[transition-state theory on r2SCAN+rVV10] disordered RuO2 layer on Ru(0001), with 3.8 OH per nm² (a model of ruthenium's native oxide), isopropoxodimethylaluminium adsorbed, 1.57 nm² cell, gas at 10 Pa (remark: not checked against measurements; a lower, reacted state exists; one patch of a glass that a learned potential made; the adsorbed molecule has a nearly broken bond; the reference surface relaxed to a lower form): log10(equilibrium coverage) of the molecularly adsorbed species at 250 °C, as a fraction of sites and with reactions neglected = 0.0
[transition-state theory on rev-vdW-DF2//r2SCAN+rVV10] Mo(110) (clean surface), reaction [C4H9S]* + Mo(CO)6 → [C4H9S]Mo(CO)5* + CO at a full inhibitor layer of butanethiol (bound by BuSH → C4H9S* + ½ H2; 5.9 per nm²), lateral cell area 1.54 nm², under 10 Pa of gas (remark: not checked against measurements; a structure isn't fully relaxed; from a constrained structure, not a true saddle; the final products' energy is unknown; with estimated vibrations): log10(r_net / s⁻¹) per site at 150 °C, competing reactions neglected = -60.9, log10(r_net / s⁻¹) per site at 250 °C, competing reactions neglected = -49.7, log10(r_net / s⁻¹) per site at 350 °C, competing reactions neglected = -42.0
[rev-vdW-DF2//r2SCAN+rVV10] amorphous SiO2 with 4.1 OH per nm², (cyclopentadienyl)tris(dimethylamido)hafnium adsorbed on a full inhibitor layer of CF3COOH (bound by CF3COOH + OH* → C2O2F3* + H2O; 3.4 per nm²), less one molecule per cell,, 1.45 nm² cell (remark: not checked against measurements; one patch of a glass that a learned potential made; the slab has a lower form): adsorption energy for molecular (undissociated) adsorption, negative if favorable = -0.66 eV
[transition-state theory on r2SCAN+rVV10] amorphous WO3 with 4.1 OH per nm² (a model of tungsten's native oxide), reaction C5H13O3Si* + H2 → C5H14O3Si + H* at a full inhibitor layer of trimethoxy(propyl)silane (bound by Si(nPr)(OMe)3 + H* → SiC5H13O2* + CH4O; 2.0 per nm²), 1.46 nm² cell, gas at 10 Pa (remark: this method missed its lab check on layers' densities and losses; one patch of a glass that a learned potential made; the adsorbed and transition states count from slightly different forms of the surface; the reference surface relaxed to a lower form): log10(r_net / s⁻¹) per site at 150 °C, competing reactions neglected = -22.4, log10(r_net / s⁻¹) per site at 250 °C, competing reactions neglected = -17.6, log10(r_net / s⁻¹) per site at 350 °C, competing reactions neglected = -14.4, log10(r_net / s⁻¹) per site at 450 °C, competing reactions neglected = -12.1
[transition-state theory on r2SCAN+rVV10] bare TiN(100), reaction [C5H7O2]* + RuCpEt(CO)2 → [C5H7O2]Ru(C5H5)Et(CO)* + CO (RuCpEt(CO)2 = dicarbonyl(cyclopentadienyl)(ethyl)ruthenium) at a full inhibitor layer of acetylacetone (enol) (bound by Hacac → C5H7O2* + ½ H2; 3.4 per nm²), less one molecule per cell,, 1.78 nm² cell, gas at 10 Pa (remark: not checked against measurements; from a constrained structure, not a true saddle; its electronic state is in doubt; other bonds change too; the final products' energy is unknown; with estimated vibrations): log10(r_net / s⁻¹) per site at 150 °C, competing reactions neglected = -35.2, log10(r_net / s⁻¹) per site at 250 °C, competing reactions neglected = -28.9, log10(r_net / s⁻¹) per site at 350 °C, competing reactions neglected = -24.5
[optB88-vdW//r2SCAN+rVV10] Ir(111) (clean surface), bis(ethylcyclopentadienyl)ruthenium adsorbed on a full inhibitor layer of (dimethylamino)trimethylsilane (bound by SiMe3(NMe2) → SiC5H14N* + ½ H2; 1.9 per nm²), supercell area of 1.59 nm² (remark: not checked against measurements): adsorption energy for molecular (undissociated) adsorption, negative if favorable = -1.03 eV
[transition-state theory on r2SCAN+rVV10] non-crystalline Al₂O₃ with 7.2 surface OH groups per square nanometer, bis(acetylacetonato)dicarbonylruthenium adsorbed, supercell area of 2.22 nm² (remark: not checked against measurements; one patch of a glass that a learned potential made; the slab has a lower form): Arrhenius E_a for molecular desorption at 250 °C = 1.38 eV, log10 of the frequency factor for molecular desorption in s⁻¹ at 250 °C = 21.0, log10 of the rate constant for non-dissociative desorption in s⁻¹ at 150 °C = 4.6, log10 of the rate constant for non-dissociative desorption in s⁻¹ at 250 °C = 7.7, log10 of the rate constant for non-dissociative desorption in s⁻¹ at 350 °C = 9.8, log10 of the rate constant for non-dissociative desorption in s⁻¹ at 450 °C = 11.4
[rev-vdW-DF2//r2SCAN+rVV10] bare Ge(100), with buckled dimers (p(2×2)), reaction Si2H6 → SiH2(SiH3)* + H*, 1.28 nm² cell (remark: r2SCAN+rVV10 missed its lab check on barriers; a lower path may exist): activation energy from the adsorbed state = 0.55 eV, ΔE‡ relative to the separated reactants = 0.09 eV
[r2SCAN+rVV10] Si(100)-(2×1), with one NH2 and one H on each dimer, and every NH2 on the same side of the row, MoCl5 adsorbed on a full inhibitor layer of butanethiol (bound by BuSH + NH2* → C4H9S* + NH3; 3.4 per nm²), 1.18 nm² cell (remark: not checked against measurements): adsorption energy for molecular (undissociated) adsorption, negative if favorable = -0.66 eV
[transition-state theory on optB88-vdW//r2SCAN+rVV10] bare C54-TiSi2(001), reaction MoCl5 → MoCl4* + Cl* at a full inhibitor layer of ethanol (bound by EtOH → C2H5O* + H*; 5.1 per nm²), 1.57 nm² cell, gas at 10 Pa (remark: not checked against measurements; from a constrained structure, not a true saddle; the adsorbed precursor is ionized, so this holds only at about one per cell; the inhibitors move aside, over an unknown barrier; the slab has a lower form; the top may be a constrained point on the way into the layer; with estimated vibrations): Arrhenius activation energy of the surface reaction starting from the adsorbed state at 400 °C = 0.63 eV, log10(k/s⁻¹) from the adsorbed state at 400 °C = 7.4, base-10 logarithm of the per-site forward rate in s⁻¹ at 400 °C, assuming no reverse reaction = 3.9
[optB88-vdW//r2SCAN+rVV10] bare W(110), HfCl4 adsorbed on a full inhibitor layer of butanethiol (bound by BuSH → C4H9S* + ½ H2; 6.1 per nm²), less one molecule per cell,, 1.48 nm² cell (remark: not checked against measurements; the reference layer relaxed to a lower form): adsorption energy for molecular (undissociated) adsorption, negative if favorable = -0.59 eV
[rev-vdW-DF2//r2SCAN+rVV10] Ru(0001) (clean surface), reaction CCTBA → CCTBA* (between the inhibitors; CCTBA = dicobalt hexacarbonyl tert-butylacetylene) at a full inhibitor layer of (dimethylamino)trimethylsilane (bound by SiMe3(NMe2) → SiC5H14N* + ½ H2; 1.9 per nm²), supercell area of 1.57 nm² (remark: not checked against measurements; other bonds change too; the inhibitors move aside, over an unknown barrier): reaction energy with the products still adsorbed, referenced to the separated reactants = -3.17 eV